At the r2SCAN on r2SCAN+rVV10 geometries level, a surface Ti atom (bonded to 8 Si, and to Br of the adsorbate; level with the adsorbate-free surface's top heavy atom) beside intact adsorbed HBr on pristine (001) facet of C54-type TiSi2 (surface coverage 0.64 nm⁻²) (remark: the thin slab distorts; the surface is metastable, as it has a lower form; at best metastable, as a reacted form is lower) shows a ground-state QTAIM charge of Ti of 1.25 e and a Bader charge on Ti in the core-hole state, including the charge of the hole of 0.84 e.
According to r2SCAN on r2SCAN+rVV10 geometries, a surface Ti atom (bonded to 5 N, and to S of the adsorbate; 0.1 Å below the adsorbate-free surface's top heavy atom) beside intact adsorbed EtSH on bare TiN(100) (coverage 0.86 per nm²) has a ground-state QTAIM charge of Ti of 1.82 e and a Bader charge on Ti in the core-hole state, including the charge of the hole of 1.44 e.